DFT results

Calculations on the gas-phase dissociative ionization e⁻ + GaMe(NMe3) → GaMe⁺ + NMe3 + 2 e⁻ with CCSD(T)//ωB97X-D3(BJ) (remark: not checked against measurements) yield a thermodynamic energy threshold E_thr at 0 K of 8.38 eV. Calculations on the reaction O-SiCl3* + H → O-SiCl2* + HCl (ligand's removal by a hydrogen atom; following O-H* + SiCl4 → O-SiCl3* + HCl; the grafted Si is bonded to one O of the surface) on α-cristobalite SiO2(101) with 4.9 single silanols per nm² (1.63 nm² cell) with RPBE//r²SCAN+rVV10 (remark: not checked against measurements) yield a transition-state energy relative to the adsorbed state of 0.43 eV, a TS energy vs. separated reactants of 0.50 eV, a reverse activation barrier measured from the adsorbed final state of 0.48 eV and an overall reaction barrier, maximum energy rise from any state to a subsequent state, including product desorption of 0.50 eV.